Calculated properties

- tetragonal Ni3CuAl2 (P4/mmm, #123), neutral Ni_Cu, 24 atoms/cell: DFT (PBEsol) (remark: doubtful: the average over energy may be far from the value at the Fermi level itself, and can even change the other way) density of states within about 0.4 eV of the Fermi level 0.571 states/eV per atom
- hexagonal ScIr3B2 (P6/mmm, #191), Mg_Sc, Mg doping level: 11.1%: DFT (PBEsol) (remark: doubtful: the cells may differ in a second way, such as a distortion that only some of them made, so their differences needn't come from the stated change) density of states within about 0.4 eV of the Fermi level 0.342 states/eV per atom
- monoclinic LaIrO4 (P21/c, #14): MS-B86bl (remark: doubtful: it includes the strain energy of another functional's geometry) formation energy -1.70 eV/atom
- monoclinic rubidium hydrosulfide (RbHS) (P21/m, #11): DFT (PBEsol) volume 25.5 Å³/atom
- rhombohedral TiTaNb2C3 (R3m, #160), neutral Ta_Ti, 28 atoms/cell: AM05 density of states within about 0.4 eV of the Fermi level 0.469 states/eV per atom
- hexagonal Ba2Ga3Si (P-6m2, #187): r2SCAN meta-GGA formation energy -0.56 eV/atom
- monoclinic Sc4Ag2ZnCd (C2/m, #12): r2SCAN meta-GGA density 5.919 g/cm³, mean distance to the nearest neighbour 2.943 Å, lattice constant a 9.684 Å, lattice constant b 6.882 Å, lattice constant c 10.80 Å, β of the conventional cell 116.6 °
- Ge3Si2 (I41/amd), (001) surface, 7.0 Å film, hydrogen-capped: optPBE-vdW electron affinity 3.40 eV
- tetragonal Ni5Cu4 (I4/mmm, #139), (001)-oriented surface, t_film = 7.0 Å: HSE06 hybrid DFT (remark: doubtful: the cells may be in different spin or electronic states, so their differences needn't come from the stated change) work function 4.29 eV
- rhombohedral NaAcTe2 (R-3m, #166), neutral Ac_i, 28 atoms/cell: HSE06 hybrid DFT (remark: doubtful) net spin moment of the cell 3 μB
- trigonal Cd4Zn2Se5Te (P3m1, #156), Sb_Se (site 2 of 5), 1-in-15 replacement: r2SCAN meta-GGA substitution energy 2.38 eV
- orthorhombic Mg2Zn5Te7 (Imm2, #44), neutral Mg_Te (site 4 of 4), 28 atoms/cell: r2SCAN meta-GGA mean outward shift of the defect site's first shell of neighbours -0.323 Å, largest shift of a host atom 1.093 Å
- tetragonal Sc5RhAg4 (P4/mmm, #123): MACE-MPA-0 (machine-learned potential) formation energy -0.43 eV/atom
- tetragonal K3OBr (P4/mbm, #127), neutral Vac_K (10-fold site), 30 atoms/cell: CAM-B3LYP theoretical widest gap near the Fermi level 2.190 eV, net spin moment of the cell 1 μB, largest spin moment on one atom 0.511 μB
- hexagonal TiTaAlC (P-6m2, #187), S_C, 1-in-8 replacement: DFT-LDA (remark: doubtful: it includes the strain energy of another functional's geometry) substitution energy 0.80 eV
- wurtzite copper hydride, Hg_Cu, 1-in-18 replacement: PET-OMAD-S (machine-learned potential) substitution energy 0.97 eV
- tetragonal Zr2Ag3 (I4/mmm, #139), (110)-oriented surface, t_film = 4.7 Å: HSE06 hybrid DFT theoretical band gap 0.00 eV
- Ti2Nb2CN3 (P4/mmm): DFT-LDA density of states within about 0.4 eV of the Fermi level 0.446 states/eV per atom
- FeNi4Pt4 (I4/mmm): EAM (force field) shear modulus (Hill average) 54.71 GPa, Young's modulus (Hill average) 150.5 GPa, elastic constant C11 298.8 GPa, elastic constant C12 123.1 GPa, elastic constant C13 178.3 GPa, elastic constant C33 254.0 GPa
- rhombohedral Na3Bi3ZrS8 (R-3m, #166): HSE06 hybrid DFT formation energy -0.97 eV/atom
- trigonal Sn3Ge4C (P3m1, #156): HSE06 hybrid DFT density of states within about 0.2 eV of the Fermi level 0.083 states/eV per atom
- CrB-type tantalum monoboride, Nb_Ta, 1-in-14 replacement: BLYP (remark: doubtful: it includes the strain energy of another functional's geometry) substitution energy 0.04 eV
- hexagonal Mg3La3Ir2Au (P-62m, #189), (10-10)-oriented surface, t_film = 19.6 Å: PET-OMAD-S (machine-learned potential) surface energy 0.97 J/m2
- tetragonal TaWN (P4/nmm, #129), Nb_Ta, 1-in-8 replacement: DFT (PBEsol) substitution energy -0.09 eV